Calculated properties

formula	case	method	remark	absorption energy (Cl taken from gaseous HCl minus ½ H2, negative if exothermic) [eV]	energy relative to Cl on the surface [eV]
Cl at a subsurface interstitial site of Si-terminated CoSi2(111)	2.0 Cl/nm², most stable site at depth ≤ 2.58 Å	rev-vdW-DF2	this method missed its lab check on pure metals; the thin clean slab is slightly more stable with its upper planes slid; metastable, as a structure with a displaced host atom lies over 1 eV lower	5.11	6.06